Calculated properties

monoclinic HfO2 (P21/c), Ba on Hf's site next to interstitial H, net spin 1 μB at charge -2 and 0 μB at charge -3 | DFT (r2SCAN) (remark: one charge is never the lowest (negative U)) | mass-weighted displacement ΔQ between the charge states (-2/-3): 3.91 amu^½ Å | largest displacement of an atom between the charge states (-2/-3): 0.33 Å
rock-salt MgO, Sn substitutional on Mg, spin-polarized, total moment 1 μB at charge state +1 and 0 μB at charge state 0 | DFT (r2SCAN) (remark: one charge is never the lowest (negative U)) | mass-weighted displacement ΔQ between the charge states (+1/0): 1.22 amu^½ Å | largest displacement of an atom between the charge states (+1/0): 0.11 Å
diamond cubic Si, Si interstitial, spin-polarized, total moment 0 μB at charge state +2 and 1 μB at charge state +1 | hybrid DFT (HSE06) (remark: one charge is never the lowest (negative U)) | mass-weighted displacement ΔQ between the charge states (+2/+1): 2.87 amu^½ Å | largest displacement of an atom between the charge states (+2/+1): 0.47 Å
InGaZnO4 (P2/m), F on O's site next to interstitial F, with its cations ordered, on the O site with 2 Ga + 2 Zn neighbours at a mean 1.99 Å, net spin 1 μB at charge +1 and 0 μB at charge 0 | hybrid DFT (HSE06) | mass-weighted displacement ΔQ between the charge states (+1/0): 3.96 amu^½ Å | largest displacement of an atom between the charge states (+1/0): 0.40 Å
corundum (Al2O3), Ta at an interstitial site, spin-polarized, total moment 2 μB at charge state +1 and 1 μB at charge state 0 | HISS | mass-weighted displacement ΔQ between the charge states (+1/0): 4.78 amu^½ Å | largest displacement of an atom between the charge states (+1/0): 0.55 Å